With HSE06, we obtain for CsBiC$_2$O$_6$ (P$\bar{1}$, No. 2) a computed smallest direct gap of 5.20 eV.

With r2SCAN+rVV10, we obtain for the (10$\bar{1}$) surface plane of (C$_2$H$_6$)(CH$_4$)(HCl)$_2$(PBrF$_2$) (P1, No. 1) an E$_{surf}$ of 0.06 J m-2.

Calculations on AlAs7 (P213) with r2SCAN+rVV10 yield a volume per atom of 25.2 Å3/atom.

Calculations on the (210) surface plane of PtCs$_8$ (I4/m, No. 87) with r2SCAN yield an E$_{surf}$ of 0.08 J m-2.